DFT results

Q: What does rSCAN give for Ba3WO6 in R-3 (remark: doubtful)?
A: The reciprocal of the direction-averaged inverse hole effective mass is 3.741 mₑ.

Q: What does PBE+D4 give for Na in Im-3m?
A: The K_0 is 8 GPa.
Experiment gives it a bulk modulus of 6.5 GPa.